Simulation summary

Formula	Theory	Remark	Result
non-crystalline ZrO2–Sc2O3 (93.6 mol% ZrO2, 6.4 mol% Sc2O3)	r²SCAN+rVV10	a learned potential made the glass	density 5.283 g/cm³; Young's modulus (Y) 136 GPa; average cation coordination number 6.44; mean bond distance 2.123 Å; formation energy -3.67 eV atom⁻¹
amorphous Y61Zr33Ta6 oxide	r²SCAN+rVV10	a learned potential made the glass	density 5.388 g/cm³; Young's modulus (Y) 115 GPa; average cation coordination number 6.25; mean bond distance 2.225 Å; formation energy -3.73 eV atom⁻¹
a-SiB0.109N1.065 (2.811 g/cm3)	r²SCAN with HSE06's shift	a learned potential made the glass; this method failed a lab check: refractive index	refractive index at 633 nm 2.480
amorphous barium niobium lanthanum silicon oxide (Ba0.43Nb0.42La0.08Si0.07O1.74)	r²SCAN	a learned potential made the glass	dielectric constant κ (static) 14.8
amorphous As39Sb17Ga13S31	r²SCAN with HSE06's shift	a learned potential made the glass; this method failed a lab check: Tauc gap, between like materials	calculated Tauc band gap 0.779 eV
amorphous Sb22Sn15Ge13Se50	r²SCAN with HSE06's shift	a learned potential made the glass	refractive index at 1550 nm 4.110
amorphous tantalum lanthanum oxide (Ta0.86La0.14O2.36)	r²SCAN with HSE06's shift	a learned potential made the glass	calculated Tauc band gap 4.76 eV; refractive index at 633 nm 2.046
a-Te-Ge-As (27 at.% Ge and 5 at.% As, balance Te)	r²SCAN	a learned potential made the glass	dielectric constant κ (static) 27.6
a-In-Ga-Al-O (cation ratio In:Ga:Al = 56:29:15)	r²SCAN+rVV10	a learned potential made the glass	density 5.920 g/cm³; Young's modulus (Y) 116 GPa; average cation coordination number 5.13; mean bond distance 2.040 Å; formation energy -2.05 eV atom⁻¹
a-Se-Ge-Te (31 at.% Ge and 9 at.% Te, balance Se)	r²SCAN	a learned potential made the glass	dielectric constant κ (static) 9.13
a-Se-Ge-Ga (18 at.% Ge and 6 at.% Ga, balance Se)	r²SCAN+D3	a learned potential made the glass	formation energy -0.164 eV atom⁻¹
a-Se-Te-Ga-Sb (25 at.% Te, 24 at.% Ga and 18 at.% Sb, balance Se)	r²SCAN with HSE06's shift	a learned potential made the glass	refractive index at 1550 nm 3.224
amorphous indium tin aluminum zinc oxide (In0.5Sn0.28Al0.16Zn0.06O1.61)	r²SCAN+rVV10	a learned potential made the glass	density 6.208 g/cm³; Young's modulus (Y) 111 GPa; average cation coordination number 5.47; mean bond distance 2.075 Å; formation energy -1.97 eV atom⁻¹
a-Si:H (39 at.% H, 2.115 g/cm3)	r²SCAN with HSE06's shift	a learned potential made the glass; this method failed a lab check: refractive index	refractive index at 633 nm 3.484
a-IGTO (In:Sn:Ga = 49:40:11)	r²SCAN+rVV10	a learned potential made the glass	density 6.673 g/cm³; Young's modulus (Y) 122 GPa; average cation coordination number 5.70; mean bond distance 2.106 Å; formation energy -1.80 eV atom⁻¹
amorphous tin gallium oxide (Sn0.8Ga0.2O1.9)	r²SCAN+rVV10	a learned potential made the glass	density 6.394 g/cm³; Young's modulus (Y) 125 GPa; average cation coordination number 5.77; mean bond distance 2.045 Å; formation energy -1.78 eV atom⁻¹
amorphous Zr53La26Ti12Si9 oxide	r²SCAN	a learned potential made the glass	dielectric constant κ (static) 22.2
a-HfAlON (28.3 at.% Hf, 8.5 at.% Al, 51.2 at.% O and 12 at.% N)	r²SCAN+rVV10	a learned potential made the glass	density 8.550 g/cm³; Young's modulus (Y) 162 GPa; average cation coordination number 5.70; mean bond distance 2.061 Å; formation energy -3.20 eV atom⁻¹
a-HfSiON (32.5 at.% Hf, 3.2 at.% Si, 50.2 at.% O and 14.1 at.% N)	r²SCAN	a learned potential made the glass	dielectric constant κ (static) 19.2
amorphous As21Ge21Se30Te28	r²SCAN with HSE06's shift	a learned potential made the glass	refractive index at 1550 nm 3.241
amorphous Al65Si25Hf10 oxide	r²SCAN+rVV10	a learned potential made the glass	density 3.653 g/cm³; Young's modulus (Y) 123 GPa; average cation coordination number 4.53; mean bond distance 1.803 Å; formation energy -3.17 eV atom⁻¹
a-Se-As-Ge (43 at.% As and 12 at.% Ge, balance Se)	r²SCAN with HSE06's shift	a learned potential made the glass	refractive index at 1550 nm 2.932
a-Se-As-In (26 at.% As and 17 at.% In, balance Se)	r²SCAN with HSE06's shift	a learned potential made the glass; this method failed a lab check: Tauc gap, between like materials	calculated Tauc band gap 1.44 eV
amorphous Zn66In24Al10 oxide	r²SCAN	a learned potential made the glass	dielectric constant κ (static) 13.1
a-SiYON (25.4 at.% Si, 14.9 at.% Y, 32.8 at.% O and 26.9 at.% N)	r²SCAN	a learned potential made the glass	dielectric constant κ (static) 12.1
a-S-Ge (47 at.% Ge, balance S)	r²SCAN	a learned potential made the glass	dielectric constant κ (static) 17.4
amorphous Si42Al30B28 oxide	r²SCAN with HSE06's shift	a learned potential made the glass	calculated Tauc band gap 7.05 eV; refractive index at 633 nm 1.512
a-S-As-Sb-Ge (23 at.% As, 23 at.% Sb and 14 at.% Ge, balance S)	r²SCAN with HSE06's shift	a learned potential made the glass; this method failed a lab check: Tauc gap, between like materials	calculated Tauc band gap 1.19 eV
a-Se-Ge-Si (30 at.% Ge and 16 at.% Si, balance Se)	r²SCAN	a learned potential made the glass	dielectric constant κ (static) 13.4
non-crystalline SiO2–La2O3 (94.7 mol% SiO2, 5.3 mol% La2O3)	r²SCAN	a learned potential made the glass	formation energy -2.982 eV atom⁻¹
a-S-Sn-In-Te (11 at.% Sn, 7 at.% In and 6 at.% Te, balance S)	r²SCAN+rVV10	a learned potential made the glass	density 3.329 g/cm³; Young's modulus (Y) 20.5 GPa; mean number of nearest neighbours 2.71; mean bond distance 2.407 Å; formation energy -0.143 eV atom⁻¹
amorphous hafnium strontium yttrium oxide (Hf0.55Sr0.36Y0.09O1.595)	r²SCAN with HSE06's shift	a learned potential made the glass	calculated Tauc band gap 5.46 eV; refractive index at 633 nm 1.926